1. CsRbCr2Cl6 in No. 4: r2SCAN+rVV10 density 3.31 g/cm³, energy above competing phases 30 meV/atom, cohesive energy 3.54 eV/atom